Calculated properties

α-Al$_2$O$_3$ (R$\bar{3}$c, no. 167), P$_{\mathrm{Al}}$, C3 geometry, q = -1 by PBEsol at r2SCAN's lattice → mean P–O distance (defect P to 3 O neighbours) 1.903 Å